Formula & System & Functional & Remark & Result \\
\hline
amorphous Ga-Zn oxide (Ga:Zn = 5:1) & O atom (bonded to 3 Ga; 3.75 Å from the defect) at an O vacancy holding two H (charge 0; as two H on metals; the missing O was bonded to 3 Ga; nearest metals Ga at 1.7 Å, Ga at 1.9 Å, Ga at 2.1 Å, Zn at 2.9 Å and Ga at 3.0 Å) & HSE06 on r2SCAN geometries & such values missed their lab check; a learned potential made the glass & ¹⁷O quadrupolar coupling constant C_Q 5.39 MHz \\
amorphous Ga-Zn oxide (Ga:Zn = 1:5) & O atom (bonded to 1 Ga and 2 Zn; 3.30 Å from the defect) at an O vacancy (charge 0; the missing O was bonded to 4 Zn; nearest metals Zn at 1.3 Å, Zn at 1.7 Å, Zn at 1.8 Å, Zn at 2.9 Å and Zn at 3.5 Å) & r²SCAN & such values missed their lab check; a learned potential made the glass & ¹⁷O quadrupolar coupling constant C_Q 5.06 MHz; asymmetry parameter η of the electric field gradient tensor 0.46 \\
amorphous In-Ga oxide (In:Ga = 3:1) & O atom (bonded to 3 In at 2.07 to 2.19 Å), defect-free, quenched sample 8 & r2SCAN with semicore states & such values missed their lab check; a learned potential made the glass & ¹⁷O quadrupolar coupling constant C_Q 4.82 MHz \\
amorphous mixed oxide of indium, gallium and zinc in the atomic proportions 2:3:1 & O atom (bonded to 1 In, 1 Ga and 2 Zn at 1.92 to 2.29 Å), quenched sample no. 5, free of defects & LAK on r2SCAN geometries & such values missed their lab check; a learned potential made the glass & ¹⁷O quadrupolar coupling constant C_Q -2.15 MHz \\
amorphous indium-gallium oxide (1:5 In:Ga) & O atom (bonded to 1 In and 2 Ga at 1.80 to 2.18 Å), quenched sample no. 3, free of defects & r2SCAN with semicore states & such values missed their lab check; a learned potential made the glass & ¹⁷O quadrupolar coupling constant C_Q 4.45 MHz \\
amorphous indium-gallium oxide (2:1 In:Ga) & O atom (bonded to 3 In and 1 Ga; 2.27 Å from the defect) at an O vacancy holding one H (charge -1; as H on metal; the missing O was bonded to 4 In; nearest metals In at 2.0 Å, In at 2.2 Å, In at 2.4 Å, In at 2.6 Å and Ga at 3.4 Å) & LAK on r2SCAN geometries & such values missed their lab check; a learned potential made the glass; it may ionize in a larger cell; metals trap two of the electrons, and in HSE06 such forms are almost never as stable as charge +1; includes a lasting rearrangement of the glass & ¹⁷O quadrupolar coupling constant C_Q 2.46 MHz \\
amorphous mixed oxide of indium, gallium and zinc in the atomic proportions 2:1:2 & O atom (bonded to 2 Ga and 2 Zn; 3.99 Å from the defect) at interstitial H (charge -1; as H on metal; nearest metals Zn at 1.6 Å, In at 1.9 Å, Ga at 3.4 Å, Zn at 3.5 Å and Zn at 3.5 Å) & r²SCAN & such values missed their lab check; a learned potential made the glass; usually not the lowest form at this charge; the sign means little, as η is near 1 & ¹⁷O quadrupolar coupling constant C_Q -3.10 MHz; asymmetry parameter η of the electric field gradient tensor 0.94 \\
amorphous mixed oxide of indium, gallium and zinc in the atomic proportions 3:1:1 & O atom (bonded to 2 In and 1 Ga; to 2 In and 2 Zn without the defect; 3.60 Å from the defect) at interstitial H (charge -1; as a hydroxyl; nearest metals Zn at 2.4 Å, In at 2.6 Å, Ga at 2.6 Å, In at 2.7 Å and In at 2.9 Å) & HSE06 on r2SCAN geometries & such values missed their lab check; a learned potential made the glass; metals trap two of the electrons, and in HSE06 such forms are almost never as stable as charge +1; includes a lasting rearrangement of the glass & ¹⁷O quadrupolar coupling constant C_Q 4.10 MHz \\
amorphous In2O3 & O atom (bonded to 4 In; 2.70 Å from the defect) at an O vacancy holding one H (charge +1; as H on metal; the missing O was bonded to 4 In; nearest metals In at 1.9 Å, In at 2.2 Å, In at 2.2 Å, In at 2.7 Å and In at 3.4 Å) & LAK on r2SCAN geometries & such values missed their lab check; a learned potential made the glass & ¹⁷O quadrupolar coupling constant C_Q 3.77 MHz \\
amorphous mixed oxide of indium, gallium and zinc in the atomic proportions 2:1:3 & O atom (bonded to 2 Ga and 2 Zn; 2.73 Å from the defect) at interstitial H (charge +1; as a hydroxyl; nearest metals Ga at 2.2 Å, Zn at 2.4 Å, Zn at 2.6 Å, Ga at 2.9 Å and In at 2.9 Å) & HSE06 on r2SCAN geometries & such values missed their lab check; a learned potential made the glass & ¹⁷O quadrupolar coupling constant C_Q -3.00 MHz \\
amorphous indium-zinc oxide (1:2 In:Zn) & O atom (bonded to 2 In and 2 Zn; 3.95 Å from the defect) at an O vacancy (charge +2; the missing O was bonded to 1 In and 3 Zn; nearest metals Zn at 1.6 Å, Zn at 2.2 Å, Zn at 2.2 Å, In at 3.2 Å and In at 3.3 Å) & HSE06 on r2SCAN geometries & such values missed their lab check; a learned potential made the glass; includes a lasting rearrangement of the glass & ¹⁷O quadrupolar coupling constant C_Q -1.79 MHz \\
amorphous Ga-Zn oxide (Ga:Zn = 2:1) & O atom (bonded to 2 Ga and 1 Zn; 3.64 Å from the defect) at an O vacancy holding one H (charge +1; as H on metal; the missing O was bonded to 2 Ga and 1 Zn; nearest metals Ga at 1.7 Å, Zn at 2.0 Å, Ga at 2.5 Å, Zn at 2.9 Å and Ga at 3.1 Å) & LAK on r2SCAN geometries & such values missed their lab check; a learned potential made the glass; includes a lasting rearrangement of the glass & ¹⁷O quadrupolar coupling constant C_Q 5.72 MHz \\
amorphous In-Ga-Zn oxide (In:Ga:Zn = 3:2:1) & O atom (bonded to 1 In, 1 Ga and 2 Zn; 3.09 Å from the defect) at an O vacancy (charge 0; the missing O was bonded to 3 In and 1 Zn; nearest metals In at 1.9 Å, Zn at 1.9 Å, In at 2.1 Å, In at 3.2 Å and Zn at 3.5 Å) & r²SCAN & such values missed their lab check; a learned potential made the glass; it may ionize in a larger cell & ¹⁷O quadrupolar coupling constant C_Q 2.39 MHz; asymmetry parameter η of the electric field gradient tensor 0.60 \\
amorphous indium-gallium oxide (1:1 In:Ga) & O atom (bonded to 1 In and 2 Ga at 1.82 to 2.22 Å), quenched sample no. 6, free of defects & r2SCAN with semicore states & such values missed their lab check; a learned potential made the glass & ¹⁷O quadrupolar coupling constant C_Q 4.81 MHz \\
amorphous indium-gallium oxide (1:2 In:Ga) & O atom (bonded to 1 In and 2 Ga at 1.86 to 2.13 Å), quenched sample no. 8, free of defects & r2SCAN with semicore states & such values missed their lab check; a learned potential made the glass & ¹⁷O quadrupolar coupling constant C_Q 5.36 MHz \\
amorphous gallium-zinc oxide (1:1 Ga:Zn) & O atom (bonded to 2 Ga and 1 Zn; 3.38 Å from the defect) at an O vacancy (charge +2; the missing O was bonded to 1 Ga and 3 Zn; nearest metals Ga at 2.1 Å, Zn at 2.2 Å, Zn at 2.3 Å, Zn at 2.4 Å and Zn at 3.7 Å) & HSE06 on r2SCAN geometries & such values missed their lab check; a learned potential made the glass & ¹⁷O quadrupolar coupling constant C_Q 5.13 MHz \\